| compound | symmetry | system | measured | functional | electron band mass [m0] |
|---|---|---|---|---|---|
| Sr2CdO2I2 | C2/m, no. 12 | - | - | r²SCAN+rVV10 | 0.35 |
| Cs2GeClBr3 | Immm, no. 71 | -3% (001) biaxial strain, out-of-plane dimension fixed | - | r²SCAN | 0.15 |
| RbLi2BrCl2 | Immm | +0.8% uniaxial strain along [010] | - | r²SCAN | 0.41 |
| Xe | Fm-3m | at 2 GPa | - | GAM | 0.34 |
| zinc-blende GaN | F-43m, no. 216 | uniaxially strained by -1.6% along [110] | unstrained GaN (zincblende, F-43m): electron mass = 0.15 m_e (band edge) | LDA | 0.17 |
| CaS2C2O6H6 | R-3, no. 148 | - | - | rev-vdW-DF2 | 0.83 |
| ordered Sc0.5Ga0.5N | P3m1, no. 156 | P = 1.5 GPa | - | LDA | 0.22 |
| GeSe2 | I-42d, no. 122 | - | - | HSE06 | 0.67 |
| Pb2Zn2S3Te | Amm2, no. 38 | - | - | GLLB-SC | 0.41 |
| CH6F6N3Sb | R-3m, no. 166 | - | - | r²SCAN+D4 | 0.96 |
| Y3GaO6 | Cmc21, no. 36 | - | - | r²SCAN | 0.48 |
| RbSc2TlSe4 | P-6m2, no. 187 | keeping the RbY2TlSe4 lattice | - | r²SCAN | 1.12 |